First-principles data

a free-standing (001) film of 6 cation layers cut from monoclinic (P21/c) HfO2, 2×1 cell, bare, doped with 1 La for Hf and 1 F for O per 53 Å² cell, dopants in the outermost cation layer
functional: LDA on r2SCAN+rVV10 geometries
remark: not checked against measurements
solution energy (taking up hexagonal La2O3 and HF and giving off monoclinic HfO2 and H2O): -3.003 eV per La
change on doping in the vacuum-level step (face near the dopants minus far face): -1.00 eV

m-Hf₀.₅Zr₀.₅O₂ (111) slab in vacuum (P21/c, 6 cation layers), La-doped on Hf sites, 2 La and 1 O vacancy per 49 Å² cell, Hf and Zr alternating by plane, bare, dopants in the outermost cation layer
functional: LDA on r2SCAN+rVV10 geometries
remark: not checked against measurements
solution energy (taking up hexagonal La2O3 and giving off monoclinic HfO2): -0.801 eV per La
change on doping in the vacuum-level step (face near the dopants minus far face): -0.58 eV

m-ZrO₂ (1̄11) slab in vacuum (P21/c, 6 cation layers), without passivation, 1 La and 1 F on Zr and O sites respectively, in a 44 Å² cell, dopants in the subsurface cation layer
functional: LDA on r2SCAN+rVV10 geometries
remark: not checked against measurements
solution energy (taking up hexagonal La2O3 and HF and giving off monoclinic ZrO2 and H2O): -0.256 eV per La
change on doping in the vacuum-level step (face near the dopants minus far face): 0.46 eV

unsupported (110) slab of rutile TiO₂ (space group P42/mnm) containing 6 cation layers, 2×1 cell, bare faces, 1 lanthanum in place of titanium and 1 fluorine in place of oxygen per 38 Å² cell, dopants in the second cation layer
functional: LDA on r2SCAN+rVV10 geometries
remark: not checked against measurements
solution energy (taking up hexagonal La2O3 and HF and giving off rutile TiO2 and H2O): 0.509 eV per La
change on doping in the vacuum-level step (face near the dopants minus far face): 0.47 eV